Calculated properties

ordered BaZr0.75Ti0.25O3 (space group P4/mmm, #123) (at 8 GPa) was studied in PET-MAD-S 1.6 (machine-learned potential), where its atomic volume equals 13.7 Å³/atom.